{"formula": "a-GeS₂", "case": "reaction S-S + H2O → S-OH + H-S of one molecule with one S-S bond, chosen typical bond 2.02 Å, attacked S 1×S + 1×Ge, leaving S 1×S + 1×Ge at 105° to the bond", "xc": "r2SCAN+rVV10", "remark": "a learned potential made the glass; the highest of 2 saddles", "theoretical Γ-point band gap of the cell at the transition state [eV]": 1.72}
{"formula": "borophosphosilicate glass with three B and two P to 14 Si (modelled as Si28B6P4O75)", "case": "reaction B-O + H2S → B-SH + H-O of one molecule with one B-O bond, at one 1.36 Å bond picked as typical, with the attacked B bonded to 3 O, and the leaving O to 1 B and 1 Si at an angle of 137° to the bond", "xc": "PBE0-D3(BJ) on r2SCAN+rVV10 geometries", "remark": "the glass is a bond-switching model", "theoretical E_g (Γ point, unreacted cell without the molecule) [eV]": 7.73, "theoretical E_g (supercell, Γ, pre-reaction complex) [eV]": 6.86}